compound & functional & remark & result \\
\hline
amorphous Fe68Co19Sc7Ta6 & r²SCAN & a learned potential made the glass & density 8.174 g/cm³; mean coordination 12.6; mean bond length 2.638 Å; formation energy 0.0620 eV/atom \\
(In$_2$O$_3$)$_{0.46}$(SiO$_2$)$_{0.38}$(SnO$_2$)$_{0.161}$ glass & r²SCAN+rVV10 & a learned potential made the glass & density 5.652 g/cm³; Young's modulus 94.1 GPa; mean coordination of the cations 5.20; mean bond length 2.037 Å; formation energy -2.11 eV/atom \\
(Ta$_2$O$_5$)$_{0.562}$(HfO$_2$)$_{0.438}$ glass & r²SCAN+rVV10 & a learned potential made the glass & density 7.994 g/cm³; Young's modulus 110 GPa; mean coordination of the cations 5.93; mean bond length 2.009 Å; formation energy -3.19 eV/atom \\
amorphous Si22Ge10Sb10Te58 & r²SCAN+rVV10 & a learned potential made the glass & density 4.817 g/cm³; Young's modulus 19.4 GPa; mean coordination 2.78; mean bond length 2.626 Å; formation energy 0.0293 eV/atom \\
Ga$_{12}$Si$_{25}$Te$_{42}$Se$_{21}$ glass & r²SCAN+rVV10 & a learned potential made the glass & density 4.314 g/cm³; Young's modulus 20.2 GPa; mean coordination 2.85; mean bond length 2.491 Å; formation energy -0.185 eV/atom \\
Ga$_{22}$Ge$_{36}$Te$_{42}$ glass & r²SCAN with HSE06's shift & a learned potential made the glass & refractive index at 1550 nm 4.247 \\
Al$_{0.55}$B$_{0.45}$O$_{0.947}$N$_{0.368}$ glass & r²SCAN+rVV10 & a learned potential made the glass & density 2.765 g/cm³; Young's modulus 140 GPa; mean coordination of the cations 3.83; mean bond length 1.683 Å; formation energy -2.36 eV/atom \\
(ZnO)$_{0.547}$(SiO$_2$)$_{0.335}$(In$_2$O$_3$)$_{0.117}$ glass & r²SCAN with HSE06's shift & a learned potential made the glass & refractive index at 633 nm 1.837 \\
amorphous Zr63Si31Hf6 oxide & r²SCAN+rVV10 & a learned potential made the glass & density 4.617 g/cm³; Young's modulus 101 GPa; mean coordination of the cations 5.55; mean bond length 2.016 Å; formation energy -3.41 eV/atom \\
amorphous Ta48Ti38Al14 oxide & r²SCAN+rVV10 & a learned potential made the glass & density 5.835 g/cm³; Young's modulus 99.2 GPa; mean coordination of the cations 5.42; mean bond length 1.929 Å; formation energy -3.13 eV/atom \\
Zr$_{60}$Ti$_{21}$Ta$_{13}$Si$_6$ glass & r²SCAN & a learned potential made the glass & density 7.191 g/cm³; mean coordination 12.2; mean bond length 3.088 Å; formation energy 0.0336 eV/atom \\
(ZrO$_2$)$_{0.692}$(SrO)$_{0.227}$(La$_2$O$_3$)$_{0.081}$ glass & r²SCAN with HSE06's shift & a learned potential made the glass & calculated Tauc gap 5.24 eV; refractive index at 633 nm 2.051 \\
amorphous Ti50Si34Zr16 oxide & r²SCAN with HSE06's shift & a learned potential made the glass & calculated Tauc gap 4.35 eV; refractive index at 633 nm 2.015 \\
amorphous Pb45Nb27Hf20Bi8 oxide & r²SCAN & a learned potential made the glass & static dielectric constant 23.9 \\
Sn$_{13}$Te$_{82}$Se$_5$ glass & r²SCAN with HSE06's shift & a learned potential made the glass & refractive index at 1550 nm 5.071 \\
amorphous Al78Hf12Sr10 oxide & r²SCAN+rVV10 & a learned potential made the glass & density 4.135 g/cm³; Young's modulus 127 GPa; mean coordination of the cations 4.90; mean bond length 1.957 Å; formation energy -3.31 eV/atom \\
(Al$_2$O$_3$)$_{0.327}$(SiO$_2$)$_{0.639}$(P$_2$O$_5$)$_{0.034}$ glass & r²SCAN with HSE06's shift & a learned potential made the glass & calculated Tauc gap 6.36 eV; refractive index at 633 nm 1.519 \\
(HfO$_2$)$_{0.652}$(SiO$_2$)$_{0.243}$(Ta$_2$O$_5$)$_{0.072}$(La$_2$O$_3$)$_{0.033}$ glass & r²SCAN+rVV10 & a learned potential made the glass & density 7.511 g/cm³; Young's modulus 114 GPa; mean coordination of the cations 5.77; mean bond length 2.047 Å; formation energy -3.46 eV/atom \\
Hf$_{0.58}$Al$_{0.42}$O$_{0.99}$N$_{0.533}$ glass & r²SCAN+rVV10 & a learned potential made the glass & density 7.552 g/cm³; Young's modulus 168 GPa; mean coordination of the cations 5.32; mean bond length 2.029 Å; formation energy -2.78 eV/atom \\
(ZnO)$_{0.6}$(SiO$_2$)$_{0.22}$(SnO$_2$)$_{0.18}$ glass & r²SCAN & a learned potential made the glass & static dielectric constant 11.4 \\
(SiO$_2$)$_{0.718}$(La$_2$O$_3$)$_{0.186}$(B$_2$O$_3$)$_{0.096}$ glass & r²SCAN & a learned potential made the glass & static dielectric constant 10.5 \\
(Al$_2$O$_3$)$_{0.36}$(Y$_2$O$_3$)$_{0.35}$(Sc$_2$O$_3$)$_{0.29}$ glass & a learned potential & - & density 4.090 g/cm³; number density 79.09 atoms/nm³; mean coordination of the cations 5.588 \\
(Al$_2$O$_3$)$_{0.613}$(B$_2$O$_3$)$_{0.099}$(GeO$_2$)$_{0.198}$(Y$_2$O$_3$)$_{0.09}$ glass & r²SCAN with HSE06's shift & a learned potential made the glass & calculated Tauc gap 5.47 eV; refractive index at 633 nm 1.714 \\
amorphous Ta53Ti19Ge17Zr11 oxide & r²SCAN with HSE06's shift & a learned potential made the glass & calculated Tauc gap 4.46 eV; refractive index at 633 nm 2.094 \\